Computed values

- MgCdBe2S4 [Pc]: r²SCAN+rVV10 cell volume per atom 18.5 Å3/atom
- Sr2ScAsO6 [Fm-3m]: HSE theoretical smallest valence-to-conduction band separation at the same k-point 5.30 eV
- V2O5 (vanadia) [#75]: r²SCAN E_f -2.46 eV atom⁻¹ [experiment: V2O5 (Pmmn): formation enthalpy -1558 kJ/mol (298 K)]
- Mn2Co8Ir10B [#194]: r²SCAN bulk modulus B0 256 GPa
- Ca8AlV3O16 [#2]: r²SCAN+U E_f -3.10 eV atom⁻¹
- Sc4As3Se [I4/mmm]: r²SCAN cell volume per atom 20.4 Å3/atom
- BeAlGe2AsTe [#156], H_i defect: the study of a defect (r²SCAN+rVV10, against HSE06's band edges) ΔEf of the defect at midgap under optimal growth conditions for its formation 1.34 eV
- Sr13Nb4O23 [#5], O_i defect: r²SCAN binding energy of an extra oxygen atom to the host lattice 0.63 eV, excess volume of the cell with one added O atom over the pristine cell 1.3 Å^3, change in total magnetization of the cell upon insertion of one O atom 0.00 μ_B
- tetragonal silver monoxide: r²SCAN theoretical density 7.65 g/cm^3, energy relative to competing phases -30 meV/atom, cohesive energy 3.01 eV atom⁻¹ [experiment: AgO (P21/c): density 7.4 g/cm³ (pycnometer)]
- Pb5O6 [#161]: r²SCAN theoretical density 9.62 g/cm^3, energy relative to competing phases 188 meV/atom, cohesive energy 3.84 eV atom⁻¹
- CaReB4 [#55]: r²SCAN net magnetization 0.00 μB per atom
- Pt2ThO6 [#162], (0001) face: r²SCAN (remark: may be polar) surface formation energy 3.19 J/m2
- Ba3SnGe3Se [#12]: r²SCAN E_f -1.08 eV atom⁻¹
- Cr3Te2Se2 [#12]: r²SCAN equilibrium crystal shape (ECS) elongation 1.27, Wulff shape flatness 1.48, dominant facet family's share of the equilibrium crystal shape (ECS) area 41 %, surface energy weighted by Wulff facet area fractions 0.41 J/m2, E_form (5 nm NP) -0.563 eV atom⁻¹, particle sphericity from the Wulff construction 0.85
- CsLiCa2Re2O10 [P21]: r²SCAN theoretical density 5.11 g/cm^3, energy relative to competing phases 91 meV/atom, cohesive energy 5.41 eV atom⁻¹
- Li2MgSiTe4 [#82]: derived from HSE06+D3, and from the study of doping limits (r²SCAN, against HSE06's band edges) doping-limit window width 0.62 eV
- Sr23HgSi8O40 [P4]: r²SCAN net magnetization 0.00 μB per atom
- LaInAs [#129]: r²SCAN+rVV10 cell volume per atom 28.2 Å3/atom
- ZnInGa2AsS4 [#1]: r²SCAN+rVV10 E_f -0.74 eV atom⁻¹
- Na8GaAl4HSi6BO26F [#1], (101) face: r²SCAN (remark: may be polar) surface formation energy 1.24 J/m2
- TbMgPd [P-62m]: r²SCAN theoretical density 7.42 g/cm^3, energy relative to competing phases -14 meV/atom, density of states at the Fermi energy 0.80 per eV per atom
- Ir3PtSn4 [#14]: r²SCAN modulus of elasticity in shear 59 GPa, Young's modulus 158 GPa
- Y4Bi4AuRhSn6O28 [#3]: r²SCANh net magnetization 0.00 μB per atom
- GeNb2Te4 [#14]: r²SCAN+rVV10 cell volume per atom 26.4 Å3/atom
- CsLiZn2Al2Te6 [C2221]: HSE06+D3 theoretical smallest valence-to-conduction band separation at the same k-point 1.77 eV, theoretical Eg^SOC 1.50 eV, theoretical density 5.05 g/cm^3, energy relative to competing phases 47 meV/atom
- Ba2RuTaO6 [#225], (110) face: r²SCAN surface formation energy 1.33 J/m2
- Hf2ZrTiWC5 [#186]: r²SCAN modulus of elasticity in shear 199 GPa, Young's modulus 480 GPa
- NaScTi6N8 [Fm-3m]: r²SCAN E_f -1.72 eV atom⁻¹
- Ag16BiTa15O48 [#148]: r²SCANh E_f -2.15 eV atom⁻¹
- Ti5Sn2B8 [P-3m1]: r²SCAN cell volume per atom 11.0 Å3/atom
- ordered CaHf0.25Ti0.75O3 [#14], (10-1) face: r²SCAN surface formation energy 1.22 J/m2
- LuTa5C6 [C2/m]: r²SCAN modulus of elasticity in shear 222 GPa, Young's modulus 535 GPa